double perovskite OsFeCa₂O₆ | r2SCAN meta-GGA | mean atomic volume: 11.4 Å3/atom
PbLuGd (No. 194) | r2SCAN meta-GGA | largest local moment: 7.46 μB | saturation magnetisation μ_0M_s: 1.21 T | abs(P(EF)): 30 % | E(lowest non-FM order) − E(FM): 146 meV per magnetic atom
PtLiAs (No. 198) | r2SCAN meta-GGA | mean atomic volume: 18.5 Å3/atom
Ni₄LaB (No. 191), element: H | r2SCAN meta-GGA | mean binding energy of the H atoms taken up on filling: 0.37 eV
CoMnO2 (P21/c) | HSE06 hybrid DFT | formation energy from the elements: -1.68 eV atom⁻¹
AgPt₄NiCa₄ (No. 47), NSP calculation | r2SCAN meta-GGA | mean atomic volume: 20.8 Å3/atom
Pd₂Cs₃O₄ (No. 63) | r²SCAN+rVV10 | density ρ: 5.94 g/cm³ | formation energy ΔEcp relative to the most competing phases: -115 meV/atom | cohesive energy (E_coh): 3.70 eV atom⁻¹ | electronic density of states at the Fermi level N(EF): 0.38 per eV per atom
Al₃Co (No. 136) | GGA-PBE | formation energy from the elements: -0.39 eV atom⁻¹; vs measured: Al3Co (phase not stated): formation enthalpy = -36.4 kcal/mol, or -0.395 eV/atom (298 K)
Heusler ScNi2Sn (Fm-3m), (331) surface, no spin | r2SCAN meta-GGA | γ_surf: 1.53 J/m2
Ge3As2Te3 (Cm) | r²SCAN+rVV10 | mean atomic volume: 25.6 Å3/atom
Nb3SeBr7 (P3m1) | r²SCAN+rVV10 | density ρ: 5.37 g/cm³ | formation energy ΔEcp relative to the most competing phases: -55 meV/atom | cohesive energy (E_coh): 4.19 eV atom⁻¹
In5P3S3 (Pmm2) | r²SCAN+rVV10 | formation energy from the elements: -0.50 eV atom⁻¹
AlZn₂CuTe₄ (No. 121) | r2SCAN meta-GGA | formation energy from the elements: -0.50 eV atom⁻¹
Na2GeO3 (C2/c), no spin | r2SCAN meta-GGA | formation energy from the elements: -1.88 eV atom⁻¹
Pt₆Si₂B (No. 189) | r2SCAN meta-GGA | formation energy from the elements: -0.41 eV atom⁻¹
CaEu2H6 (P-6) | r²SCAN+U, with Eu²⁺ and U = 5 eV | Eg (r2SCAN+U, 4f electrons included): 1.93 eV